DFT results

r2SCAN+U run on bunsenite (NiO), temperature: 300 finished: relative weight of four-phonon processes in the scattering of heat-conducting phonons at 300 K (r2SCAN+U Boltzmann transport) = 9.4 %, r2SCAN+U BTE phonon MFP at 50% thermal conductivity accumulation at 300 K = 161.1 nm, increase in κ_L for isotopically pure versus natural material at 300 K in r2SCAN+U = 4.0 %
r2SCAN+U run on PbCoGeO4 in P6_3, hexagonal, temperature: 300 finished: relative weight of four-phonon processes in the scattering of heat-conducting phonons at 300 K (r2SCAN+U Boltzmann transport) = 21.7 %, r2SCAN+U BTE phonon MFP at 50% thermal conductivity accumulation at 300 K = 14.5 nm
r2SCAN+U run on ZnNi3O4 in Pm-3m, cubic, temperature: 300, grain: 20 finished: relative weight of four-phonon processes in the scattering of heat-conducting phonons at 300 K (r2SCAN+U Boltzmann transport) = 7.6 %, r2SCAN+U BTE phonon MFP at 50% thermal conductivity accumulation at 300 K = 280.2 nm
r2SCAN+U run on Cr5O12 in Pbcn, orthorhombic, temperature: 300 finished: relative weight of four-phonon processes in the scattering of heat-conducting phonons at 300 K (r2SCAN+U Boltzmann transport) = 6.0 %, r2SCAN+U BTE phonon MFP at 50% thermal conductivity accumulation at 300 K = 80.7 nm
r2SCAN+U run on NiPd(BO3)2 in R-3, rhombohedral, temperature: 300 finished: relative weight of four-phonon processes in the scattering of heat-conducting phonons at 300 K (r2SCAN+U Boltzmann transport) = 3.4 %, r2SCAN+U BTE phonon MFP at 50% thermal conductivity accumulation at 300 K = 89.3 nm, increase in κ_L for isotopically pure versus natural material at 300 K in r2SCAN+U = 3.3 %
r2SCAN+U run on Mg7NiO8 in P4/mmm, tetragonal, temperature: 300, grain: 20 finished: relative weight of four-phonon processes in the scattering of heat-conducting phonons at 300 K (r2SCAN+U Boltzmann transport) = 6.1 %, r2SCAN+U BTE phonon MFP at 50% thermal conductivity accumulation at 300 K = 74.6 nm
r2SCAN+U run on SrMoO4 in P21/c finished: relative weight of four-phonon processes in the scattering of heat-conducting phonons at 300 K (r2SCAN+U Boltzmann transport) = 28.7 %
r2SCAN+U run on NiSnSi2O7 in C2, monoclinic, temperature: 300 finished: relative weight of four-phonon processes in the scattering of heat-conducting phonons at 300 K (r2SCAN+U Boltzmann transport) = 27.0 %, r2SCAN+U BTE phonon MFP at 50% thermal conductivity accumulation at 300 K = 12.5 nm
r2SCAN+U run on MgNiO2 in R-3m, temperature: 300 finished: relative weight of four-phonon processes in the scattering of heat-conducting phonons at 300 K (r2SCAN+U Boltzmann transport) = 6.0 %, r2SCAN+U BTE phonon MFP at 50% thermal conductivity accumulation at 300 K = 48.2 nm, increase in κ_L for isotopically pure versus natural material at 300 K in r2SCAN+U = 6.1 %
r2SCAN+U run on NbV3O4(PO4)4 in Pm, monoclinic finished: relative weight of four-phonon processes in the scattering of heat-conducting phonons at 300 K (r2SCAN+U Boltzmann transport) = 14.8 %
r2SCAN+U run on KCuO2 in Immm, orthorhombic finished: relative weight of four-phonon processes in the scattering of heat-conducting phonons at 300 K (r2SCAN+U Boltzmann transport) = 13.9 %
r2SCAN+U run on Sr3WO6 in P4_3, tetragonal, temperature: 300 finished: relative weight of four-phonon processes in the scattering of heat-conducting phonons at 300 K (r2SCAN+U Boltzmann transport) = 7.9 %, r2SCAN+U BTE phonon MFP at 50% thermal conductivity accumulation at 300 K = 28.9 nm